Formula & Space group & Case & Functional & Volume [Å³ per atom] \\
\hline
NpIr2Ge2 & I4/mmm & - & r2SCAN meta-GGA & 18 \\
Br$_6$HPd & C2/m, monoclinic & - & r²SCAN+D3(BJ) & 26 \\
cubic perovskite O$_3$SrTa & - & +4.5% (110) biaxial strain & GGA-PBEsol & 14 \\
As$_4$BaCaMn$_4$ & Pm, monoclinic & -1% (001) biaxial strain & GGA-PBEsol & 19 \\